formula & space group & functional & net magnetic moment [μB/atom] \\
\hline
SrBrF5 & P-1 & PBE0 & 0.00 \\
MgCd & Cmmm & r2SCAN & 0.00 \\
Ge2Si2BrCl & P-3m1 & rev-vdW-DF2 & 0.00 \\
CsNaCaI3Br & Pmc21 & r2SCAN & 0.00 \\
Cd4ZnGe2Te7 & P3m1 & r2SCAN & 0.00 \\
Cu2InAlSeS3 & P1 & r²SCAN+rVV10 & 0.00 \\
OsPTe & P2_1/c & r²SCAN+rVV10 & 0.00 \\
RaGaSi5 & Pnma & r2SCAN & 0.00 \\
RhIrAl6 & P-6m2 & r2SCAN & 0.00 \\
BeAlTiO3(BO3) & R3 & r²SCAN+U & 0.00 \\
BiN & P6_3mc & r2SCAN & 0.00 \\
Ni2GaAl2 & I4mm & r2SCAN & 0.00 \\
Ca2Ti3O8 & C2/m & HSE06 & 0.00 \\
scheelite-type RbTcO4 & I4_1/a & r2SCAN & 0.00 \\
ZnPdO3 & P-31c & r²SCAN+rVV10 & 0.00 \\
OsB & P-6m2 & PBEsol & 0.00 \\
NiAs-type MnSe & - & r2SCAN & 0.00 \\
V2Mn5Co2Ga3 & I4mm & r2SCAN & 0.30 \\
rutile-type SiO2 & - & r2SCAN & 0.00 \\
Ca2Hf7O16 & R-3 & r2SCAN & 0.00 \\
Hg2TaNbS4 & Pm & r²SCAN+rVV10 & 0.00 \\
Mg3Rh4Al & I41/amd & r2SCAN & 0.00 \\
HfMn3Co4 & P4/mmm & r2SCAN & 1.68 \\
MgTe & Pnnm & r²SCAN+rVV10 & 0.00 \\
MgZn2BeS4 & I-42m & r²SCANh & 0.00 \\
Rh3SnGe2 & P-62m & r2SCAN & 0.00 \\
Nb5TcNi2B6 & Cm & PBEsol & 0.00 \\
Sc2Au5Al & P4/mmm & r2SCAN & 0.00 \\
NaCl-type MgSe & - & r2SCAN & 0.00 \\
Ba2AgBi & Fm-3m & r2SCAN & 0.00 \\
TaTc & Pm-3m & r2SCAN & 0.00 \\
La2Sn2O5S2 & I4/mmm & r2SCAN & 0.00 \\